DFT results

r2SCAN+rVV10 run on unsupported (001) nanosheet comprising 6 cationic layers of t-HfO2 (P42/nmc), indexed on a 3.6 × 3.6 × 5.2 Å cell, with 4 H2O taken up on each face per 25 Å² cell (remark: this method missed its lab check; the bare film is only metastable; it may have no barrier to the lower form; only metastable) finished: average adsorption energy E_ads per H2O molecule, referenced to the clean slab (negative if favourable) = -1.060 eV
r²SCAN run on amorphous multicomponent oxide with In, Ga and Zn cations in a mole ratio of 2:1:2, O atom (bonded to 1 In, 1 Ga and 1 Zn; 3.97 Å from the defect) at an O vacancy holding one H (charge +1; as H on metal; the missing O was bonded to 1 In, 1 Ga and 1 Zn; nearest metals Ga at 1.9 Å, Zn at 2.2 Å, Zn at 2.7 Å, In at 3.0 Å and Ga at 3.7 Å) (remark: not checked against measurements; a learned potential made the glass; without the cell's charged background, about 0.2 eV higher per unit of positive charge; with the core hole its sign may differ) finished: O 1s binding energy shift without final-state effects, relative to the O average in the defect-free film = -0.51 eV, O 1s binding energy shift without final-state effects, relative to the same atom in the absence of the defect = 0.01 eV